gaseous Ga(SiF3)F2 was studied in ωB97X-D3(BJ), where its electric dipole magnitude equals 1.43 D.
Within ωB97X-D3(BJ), the gas-phase abstraction pathway from MoO2Cl2 + SiCl3 to MoO2Cl + SiCl4 is found to have a 298 K reaction entropy at 1 bar of -4.9 J/(mol K) and a reaction zero-point energy change ΔE_ZPE of -0.1 kJ/mol.